Simulation summary

## clean TiN(100) surface, reaction Si2Cl6 → Si(SiCl3)Cl2* + Cl* at a full inhibitor layer of aniline (bound by aniline → C6H6N* + ½ H2; 4.5 per nm²), cell footprint 1.78 nm²
rev-vdW-DF2//r2SCAN+rVV10 results
remark: not checked against measurements; the top may be a constrained point on the way into the layer
transition-state level, with the zero of energy at the separated reactants: 1.73 eV
increase in TS energy caused by the inhibitor, relative to the uninhibited surface, each at its best site: 4.33 eV

## a-SiO₂ (4.1 OH/nm²), reaction RuCpEt(CO)2 → Ru(C5H5)Et(CO)* + CO (RuCpEt(CO)2 = dicarbonyl(cyclopentadienyl)(ethyl)ruthenium) at a full inhibitor layer of bis(dimethylamino)dimethylsilane (bound by SiMe2(NMe2)2 + H* → SiC4H12N* + C2H7N; 2.1 per nm²), cell footprint 1.45 nm²
optB88-vdW//r2SCAN+rVV10 results
remark: not checked against measurements; from a constrained structure, not a true saddle; one patch of a glass that a learned potential made; the slab has a lower form
transition-state level, with the zero of energy at the separated reactants: 1.79 eV
E_a from the adsorbed state: 2.80 eV
increase in TS energy caused by the inhibitor, relative to the uninhibited surface, each at its best site: 0.76 eV

## clean (111) surface of platinum, reaction [C5H4N]* + Ru(tmm)(CO)3 → [C5H4N]Ru(tmm)(CO)2* + CO (Ru(tmm)(CO)3 = tricarbonyl(trimethylenemethane)ruthenium) at a full inhibitor layer of pyridine (bound by pyridine → C5H4N* + ½ H2; 4.2 per nm²), less one molecule per cell,, cell footprint 1.67 nm²
r2SCAN+rVV10 results
remark: not checked against measurements; from a constrained structure, not a true saddle
transition-state level, with the zero of energy at the separated reactants: 3.05 eV
E_a from the adsorbed state: 3.66 eV

## clean (111) surface of copper, reaction HfCp2Me2 → HfC11H13* + CH3* (HfCp2Me2 = bis(cyclopentadienyl)dimethylhafnium) at a full inhibitor layer of aniline (bound by aniline → C6H6N* + ½ H2; 5.4 per nm²), cell footprint 1.48 nm²
r2SCAN+rVV10 results
remark: not checked against measurements; a surface atom is drawn up, over an unknown barrier; the top may be a constrained point on the way into the layer
transition-state level, with the zero of energy at the separated reactants: 4.28 eV
increase in TS energy caused by the inhibitor, relative to the uninhibited surface, each at its best site: 4.61 eV

## clean (110) surface of molybdenum, reaction [C4H9S]* + Al(iBu)3 → iBu* + [C4H9S]Al(iBu)2 (Al(iBu)3 = triisobutylaluminium) at a full inhibitor layer of butanethiol (bound by BuSH → C4H9S* + ½ H2; 5.9 per nm²), cell footprint 1.54 nm²
optB88-vdW//r2SCAN+rVV10 results
remark: not checked against measurements; an inhibitor lifts off the surface, over an unknown barrier; from a constrained structure, not a true saddle
transition-state level, with the zero of energy at the separated reactants: 5.26 eV
E_a from the adsorbed state: 6.21 eV

## bare Ru(0001), reaction [C4H9S]* + TiBr4 → Br* + [C4H9S]TiBr3 at a full inhibitor layer of butanethiol (bound by BuSH → C4H9S* + ½ H2; 5.7 per nm²), less one molecule per cell,, 1.57 nm² cell
optB88-vdW//r2SCAN+rVV10 results
remark: not checked against measurements; from a constrained structure, not a true saddle; the products lie above the transition state; the top may be a constrained point on the way into the layer
transition-state level, with the zero of energy at the separated reactants: -0.20 eV

## Mo native oxide, modeled as a-MoO₃ with 4.1 OH/nm², reaction MoCl5 → MoCl4* + Cl* at a full inhibitor layer of (dimethylamino)trimethylsilane (bound by SiMe3(NMe2) + H* → SiC3H9* + C2H7N; 2.7 per nm²), cell footprint 1.46 nm²
HSE06-D3(BJ)//r2SCAN+rVV10 results
remark: not checked against measurements; from a constrained structure, not a true saddle; its electronic state is in doubt; may be too low, as electrons probably enter the slab's coarsely sampled conduction band; one patch of a glass that a learned potential made
transition-state level, with the zero of energy at the separated reactants: 0.22 eV
E_a from the adsorbed state: 0.57 eV
increase in TS energy caused by the inhibitor, relative to the uninhibited surface, each at its best site: 0.64 eV

## a-HfO₂ (6.7 OH/nm²), reaction Hf(NMe2)4 → HfC8H24N4(H)* (in which the surface's O-H bond parts, with what it took from the surface in brackets; Hf(NMe2)4 = tetrakis(dimethylamido)hafnium) at a full inhibitor layer of octylphosphonic acid (bound by OctPO3H2 + OH* → PC8H17O3* + H* + H2O; 5.0 per nm²), less one molecule per cell,, cell footprint 1.19 nm²
ωB97M-V//r2SCAN+rVV10 results
remark: not checked against measurements; from a constrained structure, not a true saddle; one patch of a glass that a learned potential made; the reference layer relaxed to a lower form
transition-state level, with the zero of energy at the separated reactants: 2.54 eV
E_a from the adsorbed state: 3.37 eV

## clean (110) surface of tungsten, reaction LaCp3 → C15H14La* + H* (by C-H scission; LaCp3 = tris(cyclopentadienyl)lanthanum) at a full inhibitor layer of butanethiol (bound by BuSH → C4H9S* + ½ H2; 6.1 per nm²), less one molecule per cell,, cell footprint 1.48 nm²
optB88-vdW//r2SCAN+rVV10 results
remark: not checked against measurements; the inhibitors move aside, over an unknown barrier; the reference layer relaxed to a lower form; the top may be a constrained point on the way into the layer
transition-state level, with the zero of energy at the separated reactants: 3.29 eV
increase in TS energy caused by the inhibitor, relative to the uninhibited surface, each at its best site: 5.99 eV

## clean distorted cubic-phase TaN(100), reaction Mo(C6H6)2 → C12H11Mo* + H* (by C-H scission, on the surface's metal atoms), cell footprint 1.54 nm²
RPBE//r2SCAN+rVV10 results
remark: r2SCAN+rVV10 missed its lab check on barriers; a structure isn't fully relaxed; its electronic state is in doubt; the ideal slab's distortion is peculiar to this cell; the saddle may be that of another motion
transition-state level, with the zero of energy at the separated reactants: 2.39 eV

## β-Si3N4(0001) with 6.0 Si-H and 6.0 NH per nm², reaction Si-H* + MoF6 → Si-F* + MoHF5, 1.50 nm² cell
rev-vdW-DF2//r2SCAN+rVV10 results
remark: r2SCAN+rVV10 missed its lab check on barriers
transition-state level, with the zero of energy at the separated reactants: 0.48 eV

## hydroxylated monoclinic ZrO2(-111), with 4.5 bridging OH per nm², reaction O-H* + Zr(NMe2)4 → O-Zr(NMe2)3* + HNMe2 (Zr(NMe2)4 = tetrakis(dimethylamido)zirconium) at a full inhibitor layer of aniline (bound by aniline + OH* → C6H6N* + H2O; 2.3 per nm²), less one molecule per cell,, 1.33 nm² cell
HSE06-D3(BJ)//r2SCAN+rVV10 results
remark: not checked against measurements; other bonds change too
transition-state level, with the zero of energy at the separated reactants: -2.29 eV
E_a from the adsorbed state: 0.03 eV
increase in TS energy caused by the inhibitor, relative to the uninhibited surface, each at its best site: 0.51 eV
energy of the adsorbed products relative to the separated reactants: -2.45 eV
ΔE_r for non-interacting reactants going to non-interacting products: -2.57 eV